Computed values

compound	symmetry	system	theory	mean distance to the nearest neighbour [Å]	distance between the film's outermost nuclei [Å]	shortest distance between two atoms [Å]
BaBF5	#31	(100) surface plane, 7.4 Å thick film	DFT-HSE06	1.721	7.554	1.352